First-principles data

MACE-MPA-0 (machine-learned potential) run on gallium gold oxide (Ga3AuO6) in P-1 finished: shear modulus (Hill average) = 54.77 GPa, Young's modulus (Hill average) = 145.0 GPa, Poisson's ratio (Hill average) = 0.324, longitudinal speed of sound in a polycrystal = 5.374 km/s, transverse speed of sound in a polycrystal = 2.743 km/s, elastic Debye temperature = 405.9 K
PET-OMat-S+D3(BJ) (machine-learned potential) run on ordered Rb0.4Na0.6Br in C2/m finished: shear modulus (Hill average) = 8.82 GPa, Young's modulus (Hill average) = 22.61 GPa, Poisson's ratio (Hill average) = 0.282, longitudinal speed of sound in a polycrystal = 2.957 km/s, transverse speed of sound in a polycrystal = 1.630 km/s, elastic Debye temperature = 170.4 K
MACE-MPA-0 (machine-learned potential) run on BeAg2VSe4 in I-4 finished: shear modulus (Hill average) = 15.24 GPa, Young's modulus (Hill average) = 41.38 GPa, elastic constant C11 = 66.78 GPa, elastic constant C12 = 46.21 GPa, elastic constant C13 = 39.93 GPa, elastic constant C33 = 55.92 GPa
rev-vdW-DF2 run on beta-HgS finished: shear modulus (Hill average) = 13.00 GPa, Young's modulus (Hill average) = 36.11 GPa, energy relative to the P3221 structure = 27.72 meV/atom, Poisson's ratio (Hill average) = 0.389, longitudinal speed of sound in a polycrystal = 3.132 km/s, transverse speed of sound in a polycrystal = 1.333 km/s; vs observed: HgS (cinnabar, P3121): longitudinal speed of sound 2.4 km/s, transverse speed of sound 1.27 km/s
PET-MAD-S 1.6 (machine-learned potential) run on scandium tin arsenide (Sc6Sn2As) in P-62m finished: shear modulus (Hill average) = 40.07 GPa, Young's modulus (Hill average) = 101.3 GPa, elastic constant C11 = 125.1 GPa, elastic constant C12 = 40.60 GPa, elastic constant C13 = 56.04 GPa, elastic constant C33 = 92.51 GPa
Stillinger-Weber (force field) run on ordered Cd0.8Zn0.2S0.6Te0.4 in Cm finished: shear modulus (Hill average) = 31.45 GPa, Young's modulus (Hill average) = 79.80 GPa, Poisson's ratio (Hill average) = 0.269, longitudinal speed of sound in a polycrystal = 4.334 km/s, transverse speed of sound in a polycrystal = 2.437 km/s, elastic Debye temperature = 268.5 K
PET-OMAD-S (machine-learned potential) run on PbCd2Se2Te in P3m1 finished: shear modulus (Hill average) = 23.04 GPa, Young's modulus (Hill average) = 60.80 GPa, elastic constant C11 = 82.98 GPa, elastic constant C12 = 41.00 GPa, elastic constant C13 = 43.12 GPa, elastic constant C33 = 84.41 GPa
MACE-MPA-0 (machine-learned potential) run on Ti3SbO2 in P-3m1 finished: shear modulus (Hill average) = 22.13 GPa, Young's modulus (Hill average) = 63.79 GPa, elastic constant C11 = 241.6 GPa, elastic constant C12 = 155.8 GPa, elastic constant C13 = 150.5 GPa, elastic constant C33 = 236.6 GPa
PET-OMAD-S (machine-learned potential) run on Pb3Sn2MgS6 in C2/m finished: shear modulus (Hill average) = 25.15 GPa, Young's modulus (Hill average) = 65.37 GPa, Poisson's ratio (Hill average) = 0.300, longitudinal speed of sound in a polycrystal = 3.740 km/s, transverse speed of sound in a polycrystal = 2.000 km/s, elastic Debye temperature = 231.6 K
SevenNet-l3i5 (machine-learned potential) run on zinc rhodium telluride (ZnRhTe) in F-43m finished: shear modulus (Hill average) = 23.41 GPa, Young's modulus (Hill average) = 65.62 GPa, elastic constant C11 = 135.8 GPa, elastic constant C12 = 98.45 GPa, elastic constant C44 = 27.23 GPa, Poisson's ratio (Hill average) = 0.401
DFT (PBEsol) run on barium tantalum cobalt oxide (BaTaCoO6) in P312 finished: shear modulus (Hill average) = 35.13 GPa, Young's modulus (Hill average) = 94.20 GPa, elastic constant C11 = 191.9 GPa, elastic constant C12 = 102.0 GPa, elastic constant C13 = 62.02 GPa, elastic constant C33 = 109.2 GPa
DFT (r2SCAN) run on titanium bismuth scandium oxide (TiBi2ScO6) in R3 finished: shear modulus (Hill average) = 42.18 GPa, Young's modulus (Hill average) = 113.5 GPa, elastic constant C11 = 212.8 GPa, elastic constant C12 = 151.6 GPa, elastic constant C13 = 74.56 GPa, elastic constant C33 = 141.4 GPa
PET-OMAD-S (machine-learned potential) run on Zr3InN in Pm-3m finished: shear modulus (Hill average) = 48.14 GPa, Young's modulus (Hill average) = 128.9 GPa, elastic constant C11 = 205.5 GPa, elastic constant C12 = 97.46 GPa, elastic constant C44 = 44.58 GPa, Poisson's ratio (Hill average) = 0.339
DFT (PBEsol) run on ordered In0.25Al0.75Sb0.75As0.25 in P3m1 finished: shear modulus (Hill average) = 25.81 GPa, Young's modulus (Hill average) = 66.64 GPa, elastic constant C11 = 89.15 GPa, elastic constant C12 = 38.96 GPa, elastic constant C13 = 28.14 GPa, elastic constant C33 = 109.5 GPa
PET-OMAD-S (machine-learned potential) run on Ti4C3Pb in R-3m finished: shear modulus (Hill average) = 85.32 GPa, Young's modulus (Hill average) = 217.0 GPa, elastic constant C11 = 326.6 GPa, elastic constant C12 = 98.36 GPa, elastic constant C13 = 80.55 GPa, elastic constant C33 = 263.2 GPa
SevenNet-0 (machine-learned potential) run on TiMn2Ga intermetallic in Fm-3m, on the lattice of TiRu2Ga finished: shear modulus (Hill average) = 21.20 GPa, Young's modulus (Hill average) = 58.47 GPa, elastic constant C11 = 90.93 GPa, elastic constant C12 = 75.18 GPa, elastic constant C44 = 40.08 GPa, Poisson's ratio (Hill average) = 0.379
PET-OMat-S (machine-learned potential) run on CrTiSiC3 in P3m1, on the lattice of WTiSiC3 finished: shear modulus (Hill average) = 64.68 GPa, Young's modulus (Hill average) = 167.8 GPa, elastic constant C11 = 280.8 GPa, elastic constant C12 = 88.42 GPa, elastic constant C13 = 61.65 GPa, elastic constant C33 = 257.6 GPa
PET-OMAD-S (machine-learned potential) run on PtCuZn4 intermetallic in C2/m finished: shear modulus (Hill average) = 35.57 GPa, Young's modulus (Hill average) = 97.96 GPa, Poisson's ratio (Hill average) = 0.377, longitudinal speed of sound in a polycrystal = 4.087 km/s, transverse speed of sound in a polycrystal = 1.816 km/s, elastic Debye temperature = 257.2 K
PET-OMat-S+D3(BJ) (machine-learned potential) run on ordered CdSn0.5Ge0.5P2 in Aem2 finished: shear modulus (Hill average) = 31.06 GPa, Young's modulus (Hill average) = 80.21 GPa, highest zone-centre vibration of the computed cell = 388.4 cm⁻¹, energy relative to the I-4 order = 26.85 meV/atom, Poisson's ratio (Hill average) = 0.291, longitudinal speed of sound in a polycrystal = 4.730 km/s
MACE-MPA-0 (machine-learned potential) run on tantalum chromium carbide (Ta4CrC4) in I4/m finished: shear modulus (Hill average) = 151.7 GPa, Young's modulus (Hill average) = 380.1 GPa, elastic constant C11 = 389.3 GPa, elastic constant C12 = 164.9 GPa, elastic constant C13 = 148.1 GPa, elastic constant C33 = 654.9 GPa
MACE-MPA-0 (machine-learned potential) run on cobalt aluminum silicide (Co2AlSi2) in P-3m1 finished: shear modulus (Hill average) = 92.89 GPa, Young's modulus (Hill average) = 238.8 GPa, elastic constant C11 = 300.7 GPa, elastic constant C12 = 99.91 GPa, elastic constant C13 = 115.2 GPa, elastic constant C33 = 433.6 GPa
MACE-MPA-0 (machine-learned potential) run on ordered Fe2In0.5Ga0.5N in P-6m2 finished: shear modulus (Hill average) = 56.90 GPa, Young's modulus (Hill average) = 144.6 GPa, elastic constant C11 = 182.7 GPa, elastic constant C12 = 88.39 GPa, elastic constant C13 = 56.31 GPa, elastic constant C33 = 179.7 GPa
MACE-MPA-0 (machine-learned potential) run on MnRu2Co3 intermetallic in C2/m finished: shear modulus (Hill average) = 111.7 GPa, Young's modulus (Hill average) = 276.6 GPa, Poisson's ratio (Hill average) = 0.239, longitudinal speed of sound in a polycrystal = 5.758 km/s, transverse speed of sound in a polycrystal = 3.374 km/s, elastic Debye temperature = 483.2 K
rev-vdW-DF2 run on tin indium selenide (SnIn4Se7) in P-3m1 finished: shear modulus (Hill average) = 17.61 GPa, Young's modulus (Hill average) = 45.79 GPa, elastic constant C11 = 83.88 GPa, elastic constant C12 = 35.39 GPa, elastic constant C13 = 22.94 GPa, elastic constant C33 = 40.96 GPa